First-principles data

| Crystal | Theory | Remark | Thermal conductivity (Allen-Feldman, 600 K) [W/m·K] |
|---|---|---|---|
| non-crystalline Hf–Si–Al–O–N (21 at.% Hf, 15.2 at.% Si, 2.7 at.% Al, 30.6 at.% O and 30.6 at.% N) | r2SCAN+rVV10 | a learned potential made the glass; this method failed its lab check; its conductivities tend to be low | 0.869 |